Cs<sub>2</sub>PbSnBr<sub>2</sub>Cl<sub>4</sub> (I4/mmm) | DFT-PBEsol (remark: doubtful: the cell and its end members may not have kept one structure) | energy relative to the composition-weighted average of Cs<sub>2</sub>PbSnBr<sub>6</sub> and Cs<sub>2</sub>PbSnCl<sub>6</sub> in their Fm-3m forms 1.817 meV per atom